First-principles data

Crystal  Symmetry  Case  Functional  Remark  Log10 of the equilibrium pairing constant (the pairs' concentration over the product of the lone atoms', all per host atom, in dilute solution at 100 °C)  Log10 of the equilibrium pairing constant (the pairs' concentration over the product of the lone atoms', all per host atom, in dilute solution at 400 °C)
Cu  Fm-3m  Co-S pair (Co on Cu's site and S on Cu's site), 108-site supercell  PBEsol on rescaled r2SCAN geometries  not checked against measurements; only an order of magnitude, with no vibrational entropy  3.7  2.6
Mo  Im-3m, No. 229  Ru_Mo + C_i defect complex, supercell, N_sites = 108  RPBE on rescaled r2SCAN geometries  not checked against measurements; only an order of magnitude, with no vibrational entropy  6.0  3.5
Al₂Cu  I4/mcm, No. 140  Ru_Cu + C_i defect complex, modelled in a 96-site supercell of the θ phase  PBEsol on rescaled r2SCAN geometries  not checked against measurements; only an order of magnitude, with no vibrational entropy  4.2  2.9
Ru  P6₃/mmc, No. 194  F-H complex (off-center substitutional F at the Ru site, interstitial H), supercell, N_sites = 96  RPBE on rescaled r2SCAN geometries  not checked against measurements; may include binding to the vacancy beside F; the interaction reaches far, so further shells and periodic images may matter; only an order of magnitude, with no vibrational entropy  6.2  3.7
Al  Fm-3m, No. 225  Co_Al + O_i defect complex, supercell, N_sites = 108  PBEsol on rescaled r2SCAN geometries  not checked against measurements; too high if the lone guest has a lower state with a moment; may not be converged with the k-mesh; only an order of magnitude, with no vibrational entropy  1.7  1.5
Ir  Fm-3m, No. 225  Ti_Ir + H_i defect complex, supercell, N_sites = 108  RPBE on rescaled r2SCAN geometries  not checked against measurements; only an order of magnitude, with no vibrational entropy  2.8  2.2